Computed values

Within r²SCAN, the (112) surface plane of VTiZnLiN4 [Pc] is found to have a surface energy of 1.75 J/m².
The (2-1-16) surface of Nb3BN [R-3] was studied in r²SCAN, where its surface energy equals 2.53 J/m².
Within r²SCAN, the (011) surface plane of BiTl [P21/m] (remark: perhaps lowered by a distortion) is found to have a surface energy of 0.24 J/m².
Within r²SCAN, the (100) surface plane of InTaO4 (indium tantalate) [I41md] is found to have a surface energy of 0.88 J/m².
Within r²SCAN, the (321) surface of TlGaTe2 [I4/mcm] is found to have a surface energy of 0.22 J/m².
Within r2SCAN+rVV10, the (101) surface of In4AsP3 [I-42m] is found to have a surface energy of 1.00 J/m².
Within r²SCAN, the (110) surface plane of Y5SiS4 [I4/m] is found to have a surface energy of 0.95 J/m².
Within r²SCAN, the (111) surface plane of Ta2N (ditantalum nitride) [P42/mnm] is found to have a surface energy of 2.16 J/m².
The (100) surface plane of VO2F (vanadium dioxyfluoride) [Cc] was studied in r²SCAN (remark: may be polar), where its surface energy equals 0.42 J/m².
Within r2SCAN+U, the (11-20) surface plane of CaCrTiP3O12 [R3c] is found to have a surface energy of 1.16 J/m².
The (041) surface plane of CdAg4Ba [Cmmm] was studied in GGA-PBEsol, where its surface energy equals 0.76 J/m².
Within r²SCAN, the (100) surface plane of IrNb6Li [Pm-3] is found to have a surface energy of 2.31 J/m².